According to r²SCAN+SOC, I at the Se position in hexagonal ScSe in P-6m2 (on 1 of 18 sublattice sites) has a density of states within about 0.4 eV of the Fermi energy of 0.981 states/eV per atom.

According to r2SCAN, a neutral Y interstitial in orthorhombic CaYZn4 in Immm (cell size N_atoms = 24) has a density of states within about 0.4 eV of the Fermi energy of 0.575 states/eV per atom.

At the r2SCAN level, ZrPtPd4 in F-43m shows a density of states within about 0.4 eV of the Fermi energy of 0.619 states/eV per atom, a Voigt–Reuss–Hill shear modulus of 71.70 GPa, a Young's modulus (Voigt–Reuss–Hill average) of 191.5 GPa, a C11 of 280.6 GPa, a C12 of 150.1 GPa and a C44 of 76.36 GPa.

At the r²SCAN+D3(BJ) level, monoclinic Pt3TeS2Se3 in Cm shows a density of states within about 0.4 eV of the Fermi energy of 0.196 states/eV per atom.

According to optPBE-vdW, Sr2CuO3 in Immm has a density of states within about 0.4 eV of the Fermi energy of 0.130 states/eV per atom.

At the PBEsol level, neutral antisite Si on the Ge sublattice (3-fold site) in trigonal Pt3Pd3Ge2Si in P3 (cell size N_atoms = 27) shows a density of states within about 0.4 eV of the Fermi energy of 0.203 states/eV per atom.

According to HSE12s, vanadium at the Mo position in cubic MoAl12 in Im-3 (on 1 of 4 sublattice sites) (remark: doubtful) has a density of states within about 0.4 eV of the Fermi energy of 0.300 states/eV per atom.

At the HSE06 level, As at the Sn position in A15 Mo3Sn (12.5% As-doped) shows a density of states within about 0.4 eV of the Fermi energy of 0.443 states/eV per atom.

At the LDA level, tetragonal SrNi2Si2N in I4/mmm shows a density of states within about 0.4 eV of the Fermi energy of 0.352 states/eV per atom.

According to PBEsol, tetragonal TiMo5Pt2 in P-4m2 has a density of states within about 0.4 eV of the Fermi energy of 1.024 states/eV per atom.

At the HSEsol level, a neutral Ir vacancy defect (site 1 of 2) in tetragonal MgIr3 in I4/mmm (cell size N_atoms = 32) shows a density of states within about 0.4 eV of the Fermi energy of 0.584 states/eV per atom.

According to GAM, Se at the S position (next to 1 Cd and 3 Mo) in Chevrel-type Mo6CdS8 (on 1 of 16 sublattice sites) has a density of states within about 0.4 eV of the Fermi energy of 0.570 states/eV per atom.

At the mBEEF level, Sb at the In position (site 1 of 2) in monoclinic In3Ga2Te5 in C2/m (11.1% Sb-doped) shows a density of states within about 0.4 eV of the Fermi energy of 0.406 states/eV per atom.

At the PBEsol level, In at the vanadium position in rhombohedral V2O3 (on 1 of 16 sublattice sites) (remark: doubtful) shows a density of states within about 0.4 eV of the Fermi energy of 0.653 states/eV per atom and a largest atomic spin magnetic moment of 1.203 μ_B.

According to optPBE-vdW, orthorhombic Mo3WSi4Ge4 in Immm has a density of states within about 0.4 eV of the Fermi energy of 0.183 states/eV per atom.

At the rVV10 level, ZrSnS2Te2 in P3m1 shows a density of states within about 0.4 eV of the Fermi energy of 0.440 states/eV per atom.

At the r2SCAN level, YNi4Al in Cmmm shows a density of states within about 0.4 eV of the Fermi energy of 0.621 states/eV per atom.

At the HSE12 level, L12 TaRh3 shows a density of states within about 0.4 eV of the Fermi energy of 0.335 states/eV per atom.

At the r²SCAN+rVV10 level, Mo3VSe8 in P-6m2 shows a density of states within about 0.4 eV of the Fermi energy of 0.116 states/eV per atom, a degree of spin polarisation around EF of -19.79 % and a largest atomic spin magnetic moment of 1.089 μ_B.

According to HSEsol, cubic BaSrTaNbO6 in F-43m has a density of states within about 0.4 eV of the Fermi energy of 0.223 states/eV per atom.

According to TM, orthorhombic SrHgPb in Cmc21 has a density of states within about 0.4 eV of the Fermi energy of 0.264 states/eV per atom.

At the PBEsol level, a neutral Pt vacancy defect in orthorhombic Y4PtAu3 in Pmm2 (cell size N_atoms = 32) shows a density of states within about 0.4 eV of the Fermi energy of 0.705 states/eV per atom.

According to PBEsol, Ta at the Mn position in L10 MnAl (on 1 of 16 sublattice sites) has a density of states within about 0.4 eV of the Fermi energy of 0.617 states/eV per atom, a degree of spin polarisation around EF of -28.90 % and a largest atomic spin magnetic moment of 2.539 μ_B.

According to r²SCAN+SOC, a neutral Mg vacancy defect (12-fold site) in rhombohedral Ba2Mg17 in R-3m (cell size N_atoms = 38) has a density of states within about 0.4 eV of the Fermi energy of 0.501 states/eV per atom.

At the r²SCAN+SOC level, K at the La position (15-fold site) in monoclinic LaPtSn2 in P21/m (on 1 of 8 sublattice sites) shows a density of states within about 0.4 eV of the Fermi energy of 0.357 states/eV per atom.

At the r²SCAN+SOC level, triclinic W2MoN3 in P1 shows a density of states within about 0.4 eV of the Fermi energy of 0.536 states/eV per atom.

According to optB88-vdW, Sb at the Hf position (site 2 of 2) in trigonal Hf2TaSnS8 in P3m1 (on 1 of 8 sublattice sites) has a density of states within about 0.4 eV of the Fermi energy of 0.212 states/eV per atom.

At the HSE06 level, orthorhombic LuScFe4C4 in F222 shows a density of states within about 0.4 eV of the Fermi energy of 0.421 states/eV per atom.

At the rev-vdW-DF2 level, Ge at the Ga position (site 4 of 4) in rhombohedral Ga4AlAsSb4 in R3m (25% Ge-doped) shows a density of states within about 0.4 eV of the Fermi energy of 0.221 states/eV per atom.

According to HSE06, monoclinic Ir2Cu3Al5 in C2/m has a density of states within about 0.4 eV of the Fermi energy of 0.253 states/eV per atom.

According to HISS, Co2PtNi2Al5 in P4mm has a density of states within about 0.4 eV of the Fermi energy of 0.238 states/eV per atom.

At the r2SCAN level, Ba substituting for Sr in SrMgNiGa in R3m (1 in 8) shows a density of states within about 0.4 eV of the Fermi energy of 0.604 states/eV per atom.